DFT results

Task: estimate the r²SCAN0 result for Ruddlesden-Popper Ba2PbO4 in I4/mmm.
Answer: computed least direct gap 4.44 eV, density 7.47 g/cm³ and energy above competing phases -27 meV/atom
Measurements on it find a density of 7.34 g/cm³ (tetragonal).

Q: What does HSE give for Pb3O4 in Pbam?
A: The computed least direct gap is 2.65 eV, the density is 9.31 g/cm³ and the energy above competing phases is 54 meV/atom.
Measurements on Pb3O4 (P42/mbc) find a density of 9.1 g/cm³ (298 K).

Task: estimate the HSE result for Mg2CdSe3 in Cmc2_1.
Answer: computed least direct gap 2.98 eV

Task: estimate the r²SCANh result for Cu2CdSnSeS3 in Cm.
Answer: computed least direct gap 0.90 eV, computed band gap with spin-orbit coupling 0.90 eV, density 5.04 g/cm³ and energy above competing phases 3 meV/atom

Q: What does HSE give for ordered InSb0.5P0.5 in I-42d?
A: The computed least direct gap is 0.70 eV, the computed band gap with spin-orbit coupling is 0.58 eV, the density is 5.30 g/cm³ and the energy above competing phases is 27 meV/atom.

Q: What does HSE give for Zn3Al2SeS5 in R3?
A: The computed least direct gap is 3.42 eV, the computed band gap with spin-orbit coupling is 3.34 eV, the density is 3.42 g/cm³ and the energy above competing phases is 34 meV/atom.

Task: estimate the HSE result for Zn3(AsO4)2 in P21/c.
Answer: computed least direct gap 4.56 eV, density 4.48 g/cm³ and energy above competing phases 12 meV/atom
In the lab, Zn3(AsO4)2 (phase not stated) shows a density of 4.913 g/cm³ (288 K).

Task: estimate the HSE result for Ce2OS2 in P2_1/c.
Answer: computed least direct gap 2.76 eV and computed band gap with spin-orbit coupling 2.69 eV

Q: What does HSE give for CdBr in C2/m?
A: The computed least direct gap is 3.02 eV, the computed band gap with spin-orbit coupling is 2.90 eV, the density is 4.37 g/cm³ and the energy above competing phases is 32 meV/atom.

Task: estimate the HSE result for Cd4BeTe5 in I-4.
Answer: computed least direct gap 1.98 eV

Q: What does HSE give for CuPN2 in I-42d?
A: The computed least direct gap is 3.66 eV.

Q: What does HSE give for K3GaP2 in Ibam?
A: The computed least direct gap is 1.53 eV, the computed band gap with spin-orbit coupling is 1.53 eV, the density is 2.34 g/cm³ and the energy above competing phases is 12 meV/atom.